First-principles data

## intermetallic Ti<sub>7</sub>Rh (space group Immm)
r2SCAN results
maximum local moment m<sub>max</sub>: 0.29 Bohr magnetons
μ_0M_s: 0.00 T
modulus of the electron spin polarization P(E<sub>F</sub>): 0.00 %
energy gain of the FM state over the most stable alternative spin configuration: -5 meV per magnetic atom

## zinc vanadium oxide Zn<sub>2</sub>VO<sub>4</sub> (space group Imma)
r2SCAN+U results
maximum local moment m<sub>max</sub>: 0.80 Bohr magnetons
μ_0M_s: 0.00 T
energy gain of the FM state over the most stable alternative spin configuration: -7 meV per magnetic atom

## manganese tantalum niobium oxide MnTaNbO<sub>6</sub> (space group P2<sub>1</sub>2<sub>1</sub>2)
HSE06 results
maximum local moment m<sub>max</sub>: 4.24 Bohr magnetons
μ_0M_s: 0.00 T
energy gain of the FM state over the most stable alternative spin configuration: -5 meV per magnetic atom

## NaNdFeWO6 (space group P21)
HSE06 results
remark: 4f moments left out
maximum local moment m<sub>max</sub>: 3.44 Bohr magnetons
μ_0M_s: 0.00 T
energy gain of the FM state over the most stable alternative spin configuration: -4 meV per magnetic atom